Calculations on rhombohedral Sc-Ni-Zn compound Sc$_{3}$Ni$_{8}$Zn (R3m) with r2SCAN yield a colour CIELAB (L*) of 81, a colour CIELAB (a*) of 4, a colour CIELAB (b*) of 5 and a colour CIELAB (C*) of 6.